Computed values

TiNbGaAl (space group #47) ((100) in-plane biaxial strain of +1%) was studied in optB86b-vdW, where its density of states within about 0.2 eV of the Fermi level equals 0.541 states/eV per atom, its mean Fermi velocity equals 4.925 10⁵ m/s, its energy relative to the unstrained cell equals 0.927 meV/atom and its mean in-plane stress, positive in tension equals 1.020 GPa.
SrMgPt2Ga4 (space group #38) was studied in HSE, where its density of states within about 0.2 eV of the Fermi level equals 0.271 states/eV per atom.
Within TPSS, La3RuZn2 (space group #123) is found to have a density of states within about 0.2 eV of the Fermi level of 1.081 states/eV per atom.
Within HSE, TaRh2B4 (space group #71) (ε_[001] = +0.75%, uniaxial) is found to have a density of states within about 0.2 eV of the Fermi level of 0.174 states/eV per atom, an energy relative to the unstrained cell of 0.773 meV/atom and a uniaxial stress, positive in tension of 3.639 GPa.